Formula; Space group; Case; Functional; Remark; Result
Sn4Ge6S2Te5Se3; Pm, #6; -; MVS; doubtful: so small a gap may close between the k-points; median energy of optical transitions 1.874 eV
Zr3TiN4 (1 0 0); I4/mmm, #139; film 9.0 angstroms in thickness; r2SCAN meta-GGA; -; "average nearest-neighbour interatomic distance 2.144 Å; slab thickness between the outermost nuclei 6.858 Å; shortest interatomic distance d_min 2.012 Å"
Fe5Si (0 1 0); Cmmm, #65; film 5.9 angstroms in thickness; HSE06 hybrid DFT; -; "average DOS within approximately ±0.2 eV of the Fermi level 0.319 states/eV per atom; spin polarization near EF -25.19 %; maximum spin magnetic moment on a single atom 3.109 Bohr magnetons"
B2 TiRu; Pm-3m; Mn substituting for Ti, 25% Mn; DFT-LDA; -; "average DOS within approximately ±0.4 eV of the Fermi level 0.493 states/eV per atom; spin polarization near EF 38.31 %; net spin magnetization integrated over the cell 3.242 Bohr magnetons; maximum spin magnetic moment on a single atom 2.895 Bohr magnetons"
SrAu8Ag3; Cm, #8; zinc substituting for silver (next to 3 Ag, 12 Au and 1 Sr), 1 of 9 replaced; r2SCAN meta-GGA; -; "lattice parameter a 9.561 Å; unit-cell edge length b 5.529 Å; unit-cell parameter c 9.641 Å; average distance from the impurity site to the 16 nearest atoms 3.409 Å; per-atom volume change ΔV/V0 0.428 %"
Y5HfN6; C2/m, #12; -; r2SCAN meta-GGA; -; mean atomic volume 14 Å^3/atom
SrCaMnO4; I4mm, #107; -; PBEsol+DMFT; -; "max. long-lived d moment (PM state) 2.910 Bohr magnetons; instantaneous d-shell moment (maximum over sites) 3.119 Bohr magnetons"
VW4Si10; Fmmm, #69; -; GGA-PBEsol; -; elastic-constant Debye temperature TD 614.4 K